Computed values

We ran GW (G₀W₀@r2SCAN) on rhombohedral KInCl3 (space group R3) and found that its calculated minimum vertical band gap is 5.027 eV.

When tetragonal Ti8AgAuAl6 (space group I4/mmm) (on the lattice of Ti8AgAuGa6) is calculated with DFT-PBEsol, the electronic density of states near the Fermi level (within about 0.4 eV) is 0.880 states/eV per atom.